formula  case  theory  remark  gain of s electrons in the atom's sphere (relative to the same atom without the defect)
amorphous phase of In-Ga-Zn-O with 5:1:6 cation stoichiometry  Zn atom (with a share of the trapped electrons; neighbours O at 1.90, 1.93 and 2.05 Å; nearest metal In at 2.64 Å; 4.1 Å from the defect) at interstitial H (charge -1; as a hydroxyl; nearest metals Zn at 2.1 Å, In at 2.4 Å, Zn at 2.5 Å, Zn at 2.6 Å and Zn at 2.9 Å)  r2SCAN  a learned potential made the glass; the structure isn't a minimum in HSE06; it may ionize in a larger cell; metals trap two of the electrons, and in HSE06 such forms are almost never as stable as charge +1; includes a lasting rearrangement of the glass  0.05